DFT results

Compound, System, Theory, Maximum host-atom displacement induced by all N atoms in the cell [Å], "Total strain energy of the substrate in the simulation cell, arising from all its N atoms [eV]"
transition state for diffusion of N into the Al-terminated θ-CuAl2(001) surface, "the most weakly bound atom of an adsorbed layer of 5.5 N atoms/nm² (4 per cell), with the others left on the surface, between its most stable site up to 2.15 Å deep and that 2.15 to 5 Å deep", rev-vdW-DF2, 1.07, 1.96